Simulation summary

compound & symmetry & case & theory & result & experimental value \\
\hline
V2WTi & Fm-3m & - & DFT-PBEsol & single-crystal elastic constant C44 48.66 GPa; polycrystalline Poisson's ratio ν (Hill average) 0.373; polycrystalline longitudinal sound velocity 5.353 km s⁻¹; transverse wave speed cT in a polycrystalline solid 2.407 km s⁻¹; Debye temperature derived from elastic moduli 332.9 K & - \\
GaIn2Sb3 & P3m1 & - & PET-OMat-S (machine-learned potential) & single-crystal elastic constant C44 16.19 GPa & - \\
AgPtCu6 & P-6m2 & - & MACE-MPA-0 (machine-learned potential) & single-crystal elastic constant C44 34.18 GPa & - \\
Y2In3N5 & R-3m & - & PET-OMat-S+D3(BJ) (machine-learned potential) & single-crystal elastic constant C44 79.05 GPa; polycrystalline Poisson's ratio ν (Hill average) 0.272; polycrystalline longitudinal sound velocity 6.212 km s⁻¹; transverse wave speed cT in a polycrystalline solid 3.476 km s⁻¹; Debye temperature derived from elastic moduli 485.4 K & - \\
hexagonal close-packed Pb & - & - & PET-OMat-S (machine-learned potential) & single-crystal elastic constant C44 5.07 GPa; polycrystalline Poisson's ratio ν (Hill average) 0.422; polycrystalline longitudinal sound velocity 2.144 km s⁻¹; transverse wave speed cT in a polycrystalline solid 0.788 km s⁻¹; Debye temperature derived from elastic moduli 83.50 K & Pb (Fm-3m): longitudinal speed of sound = 2.2 km/s (isotropic), transverse speed of sound = 690 m/s (298 K, rolled); Pb (fcc, Fm-3m): Poisson's ratio = 0.44 (298 K); Pb (phase not stated): Debye temperature = 105 K (limit as T approaches 0 K) \\
Hf3Si3N8 & R3 & - & PET-OMat-S+D3(BJ) (machine-learned potential) & single-crystal elastic constant C44 83.33 GPa; polycrystalline Poisson's ratio ν (Hill average) 0.275; polycrystalline longitudinal sound velocity 5.890 km s⁻¹; transverse wave speed cT in a polycrystalline solid 3.282 km s⁻¹; Debye temperature derived from elastic moduli 481.1 K & - \\
Hf3W3Al2C4 & P-3m1 & - & PET-OMat-S (machine-learned potential) & single-crystal elastic constant C44 141.9 GPa & - \\
2H-CuInO2 & - & - & PET-MAD-S 1.6 (machine-learned potential) & single-crystal elastic constant C44 18.00 GPa; polycrystalline Poisson's ratio ν (Hill average) 0.374; polycrystalline longitudinal sound velocity 5.348 km s⁻¹; transverse wave speed cT in a polycrystalline solid 2.396 km s⁻¹; Debye temperature derived from elastic moduli 336.8 K & - \\
Heusler Ni2CuSb & - & - & DFT-PBE & single-crystal elastic constant C44 76.33 GPa; polycrystalline Poisson's ratio ν (Hill average) 0.417 & - \\
SnSSe & P3m1 & on the lattice of GeSSe & DFT (LDA) & single-crystal elastic constant C44 17.67 GPa & - \\
TlBGaAl2As5 & R3m & - & PET-OMat-S (machine-learned potential) & single-crystal elastic constant C44 27.62 GPa & - \\
antifluorite Ir2P & - & - & DFT-PBEsol & single-crystal elastic constant C44 54.39 GPa; polycrystalline Poisson's ratio ν (Hill average) 0.347; polycrystalline longitudinal sound velocity 5.249 km s⁻¹; transverse wave speed cT in a polycrystalline solid 2.538 km s⁻¹; Debye temperature derived from elastic moduli 350.9 K & - \\
MgLuIn3Tl3 & P-4m2 & - & PET-OMat-S (machine-learned potential) & single-crystal elastic constant C44 7.25 GPa & - \\
wurtzite ZnO & - & - & SevenNet-l3i5+D3(BJ) (machine-learned potential) & single-crystal elastic constant C44 34.44 GPa & C44 = 44.1 GPa (zincite, single crystal, 298 K) \\
Hf4TiC2N3 & R3m & - & PET-MAD-S 1.6 (machine-learned potential) & single-crystal elastic constant C44 180.9 GPa; polycrystalline Poisson's ratio ν (Hill average) 0.213; polycrystalline longitudinal sound velocity 6.066 km s⁻¹; transverse wave speed cT in a polycrystalline solid 3.665 km s⁻¹; Debye temperature derived from elastic moduli 532.9 K & - \\
infinite-layer CaCuO2 & - & - & CHGNet 0.3.0 (machine-learned potential) & single-crystal elastic constant C44 22.61 GPa; polycrystalline Poisson's ratio ν (Hill average) 0.306; polycrystalline longitudinal sound velocity 5.920 km s⁻¹; transverse wave speed cT in a polycrystalline solid 3.131 km s⁻¹; Debye temperature derived from elastic moduli 455.0 K & - \\